Computed values

* 2H-WSe2 (space group P63/mmc), vacancy of W next to interstitial H, 2H polytype, at the measured lattice, charge -1, C2v symmetry: r2SCAN (remark: the ground state's spin is unsure; may depend on the cell's size and k-points) interatomic distance d_H–W from the defect H, averaged over 2 adjacent W atoms 1.857 Å, total magnetic moment (spin contribution) 0 μ_B